[DFT-PBEsol] PtFe7 (space group Cmmm), (010)-plane biaxial strain: -2%: D(E) averaged from about 0.2 eV below to about 0.2 eV above EF = 0.906 states/eV per atom, degree of spin polarisation around EF = 13.59 %, largest single-site spin moment (m_max) = 2.513 μB, mean in-plane stress σ∥ (positive = tensile) = -9.542 GPa
[DFT (LDA)] 2H-tantalum(IV) sulfide, (0001)-plane biaxial strain: -0.5%: D(E) averaged from about 0.2 eV below to about 0.2 eV above EF = 0.759 states/eV per atom, E_strained − E_unstrained = 0.850 meV per atom, mean in-plane stress σ∥ (positive = tensile) = -1.435 GPa
[optB88-vdW] MnB4 (space group Immm): D(E) averaged from about 0.2 eV below to about 0.2 eV above EF = 0.158 states/eV per atom, degree of spin polarisation around EF = -16.74 %, largest single-site spin moment (m_max) = 0.558 μB
[DFT-PBEsol] Cr2ZrTi2CN4 (space group Imm2): D(E) averaged from about 0.2 eV below to about 0.2 eV above EF = 0.521 states/eV per atom, degree of spin polarisation around EF = 28.95 %, largest single-site spin moment (m_max) = 2.196 μB
[BEEF-vdW] Bi2CuO6 (space group C2): D(E) averaged from about 0.2 eV below to about 0.2 eV above EF = 0.541 states/eV per atom, largest single-site spin moment (m_max) = 0.000 μB
[r²SCAN+SOC] InPd6Te (space group P4/mmm), -1% uniaxial strain along [110]: D(E) averaged from about 0.2 eV below to about 0.2 eV above EF = 0.467 states/eV per atom, E_strained − E_unstrained = 0.698 meV per atom, uniaxial stress σ (positive in tension) = -1.417 GPa
[r²SCAN-L] Sc2Y2O (space group P4/mmm): D(E) averaged from about 0.2 eV below to about 0.2 eV above EF = 1.113 states/eV per atom
[DFT-r2SCAN] In5CoY (space group P4/mmm), +0.8% axial strain in the [001] direction: D(E) averaged from about 0.2 eV below to about 0.2 eV above EF = 0.329 states/eV per atom, E_strained − E_unstrained = 0.485 meV per atom, uniaxial stress σ (positive in tension) = 0.841 GPa
[LDA (VWN)] SnNbS2Se2 (space group P-3m1), (0001)-plane biaxial strain: +1%: D(E) averaged from about 0.2 eV below to about 0.2 eV above EF = 0.398 states/eV per atom
[DFT (LDA)] AuMo4GeC2 (space group P-6m2): D(E) averaged from about 0.2 eV below to about 0.2 eV above EF = 0.561 states/eV per atom
[DFT-HSE06] CoRu7Ta2 (space group P3m1): D(E) averaged from about 0.2 eV below to about 0.2 eV above EF = 0.606 states/eV per atom, degree of spin polarisation around EF = -2.24 %, largest single-site spin moment (m_max) = 2.209 μB
[WC] VBaO2H (space group P4/mmm): D(E) averaged from about 0.2 eV below to about 0.2 eV above EF = 0.386 states/eV per atom, degree of spin polarisation around EF = 62.83 %, largest single-site spin moment (m_max) = 1.319 μB